First-principles data

2H-PbI2 | PBE+D3(BJ) | lattice parameter a 4.556 Å | unit cell dimension c 6.973 Å | crystal density 6.108 g/cm3 | mean nearest-neighbour (NN) spacing 3.238 Å | average layer-to-layer distance 6.973 Å [experimental value: a = 4.54 Å, density = 6.2 g/cm³ (hexagonal, layered)]
Al2 N3 Sc1 (P63mc, No. 186), neutral Sc_i, supercell size: 48 atoms | r2SCAN (remark: doubtful) | maximum atom-resolved spin moment 0.336 μ_B
In5GaN6 (P31m), Mg substituting for In (site 2 of 2), 1 in 15 | WC | calculated widest DOS gap near the Fermi level EF 0.217 eV | calculated highest occupied to lowest unoccupied eigenvalue gap 0.000 eV
Nb3BC (Pmc21) | r2SCAN | mean nearest-neighbor distance dNN(C) 1.787 Å
W3NbS7Se (P3m1), Sb substituting for S (site 5 of 7), 4.76% Sb | rev-vdW-DF2 | N(E) within ~0.4 eV of EF 0.352 states/eV per atom
Mg1 O1, (001) face, 8.5 Å slab | PBEsol+D3(BJ) (remark: doubtful: it includes the strain energy of another functional's geometry) | specific surface energy 1.6 J m⁻² [experimental value: surface energy = 1.2 J/m² ((001) face, extrapolated to 0 K, cleavage or contact angle)]
2H-TaS2 (P63/mmc), Br substituting for S, 1 in 16 | PBE+D3(BJ) | N(E) within ~0.4 eV of EF 0.521 states/eV per atom
Mg1 Ru1 Sn4 (I4/mcm, No. 140), Fe_Ru, site fraction 1/4 | PBEsol (remark: doubtful: the average over energy may be far from the value at the Fermi level itself, and can even change the other way) | N(E) within ~0.4 eV of EF 0.240 states/eV per atom
α-ZrNI | PBE+D3(BJ) | atomic volume 24 Å³/atom
ordered Mg0.25Cd0.75O (Amm2, No. 38), (010) face, 12.9 Å slab | LDA (remark: doubtful: it includes the strain energy of another functional's geometry) | specific surface energy 0.9 J m⁻²
ordered In0.5Ga0.5P0.5Sb0.5 (P3m1, No. 156), (11-20) face, 4.2 Å slab | PBE | E_vac − E_CBM 3.8 eV
ordered TiSi0.5Ge1.5 (C2, No. 5) | PBEsol | minimum interatomic distance 2.587 Å
C1 O1 V2 (R-3m, No. 166), (11-20) face, 4.4 Å slab | PBEsol | mean nearest-neighbour (NN) spacing 1.971 Å | separation of the film's two opposite outermost atomic planes 3.059 Å | minimum interatomic distance 1.939 Å
ordered W0.8Mo0.2 (C2/m, No. 12), (100) face, 6.4 Å slab | PBEsol | workfunction 4.5 eV
Cd1 O1 (F-43m, No. 216), (110) face, 3.5 Å slab | r2SCAN | E_vac − E_CBM 4.6 eV
Al1 O3 Sc1 (R32, No. 155), neutral Va_O (next to 2 Al), vs. pure elements, 40 atoms/cell | LDA (remark: doubtful: it includes the strain energy of another functional's geometry) | ΔEf 7.2 eV
zinc blende AlP (F-43m, No. 216), (110) face, 11.6 Å slab | LDA (remark: doubtful: it includes the strain energy of another functional's geometry) | specific surface energy 1.1 J m⁻²
ScGaAlN3 (P3m1), (11-20) surface, 6.4 Å film | PBE | IP 4.6 eV
ordered W0.75Mo0.25S2 (Pmm2, No. 25) | PBE+D3(BJ) | lattice parameter a 3.152 Å | lattice constant b 12.12 Å | unit cell dimension c 5.460 Å
LiMgN (Pnma), neutral N vacancy, 24-atom cell | PBEsol | mean outward relaxation of the nearest neighbours around the defect 0.089 Å | greatest distance moved by any host atom 0.170 Å
Se2 Ta1 (P63/mmc, No. 194), freestanding sheet, thickness 1 layer | SevenNet-l3i5 (machine-learned potential) (remark: doubtful: it includes the strain energy of another functional's geometry) | E_f -0.8 eV per atom
ordered W0.5Mo0.5Se2 (P-6m2, No. 187), neutral W_Mo, vs. pure elements, 24 atoms/cell | PET-OMat-S (machine-learned potential) (remark: doubtful: it includes the strain energy of another functional's geometry) | ΔEf 0.4 eV
ordered W0.25Mo0.75SeTe (P3m1, No. 156), neutral W_i, vs. pure elements, 36 atoms/cell | PBE (remark: doubtful: it includes the strain energy of another functional's geometry) | ΔEf 3.5 eV
IrPtGe2 (Pmn21), (100) surface, 5.5 Å film | PBEsol | specific surface energy 1.7 J m⁻²
ordered Cd0.5Hg0.5Se0.25Te0.75 (R3m, No. 160) | r2SCAN | atomic volume 34 Å³/atom
ordered Ge0.5Si0.5O2 (Pmn21, No. 31), (100) face, 4.1 Å slab | PBE+D3(BJ) | E_vac − E_CBM 6.6 eV
ordered Ga0.2Al0.8As (Cm, No. 8), neutral H_i, vs. pure elements, 30 atoms/cell | MACE-MPA-0 (machine-learned potential) | ΔEf 1.1 eV
W5Ge3 (P63/mcm), neutral Ge vacancy, 32-atom cell, Ge-rich | r2SCAN | ΔEf 0.8 eV
ordered WS1.5Te0.5 (Pmc21, No. 26), freestanding sheet, thickness 1 layer | PBE+D3(BJ) (remark: doubtful) | IP 4.8 eV
Al2 Nb1 Ru1 (I-4m2, No. 119) | PBEsol | θD from elastic constants 388.1 K
ordered Mg0.5Cd0.5Ag (Fm-3m, No. 225), (110) face, 4.7 Å slab | PBEsol | workfunction 4.0 eV
Ge3Si4 (Cm), neutral Si-on-Ge antisite (site 3 of 6), 42-atom cell, Si-rich | r2SCAN (remark: doubtful: it includes the strain energy of another functional's geometry) | ΔEf 0.0 eV